compound & symmetry & functional & formation energy [eV per atom] \\
\hline
Sr-celsian (strontium aluminosilicate) & C2/c & DFT (r2SCAN) & -3.26 \\